First-principles data

## α-cristobalite SiO2(101) with 4.9 single silanols per nm², C atom (in C8H21HfO4; bonded to 3 H and C; C-C 1.51 Å; one of 2 alike) of reacted Hf(OEt)4 (turned into C8H21HfO4 (with H from the slab, on O)), coverage 0.61 per nm²
PBEsol ΔSCF on r2SCAN+rVV10 geometries results
remark: not checked against measurements; other products may be lower
core-level C 1s binding-energy shift (relative to C bonded to 3 H and C in gaseous Hf(OEt)4): -0.07 eV